Computed values

## intermediate in the aqueous cleavage of the Si-N bond of Si(OH)3-N(SiH3)2 (a cluster model of silicon nitride) by acid hydrolysis with H3O⁺, 3 further explicit waters, etchant at 1 mol/L, associative path; at this point: adduct
B3LYP-D4/C-PCM results
Si-N distance (bond to the leaving group): 1.969 Å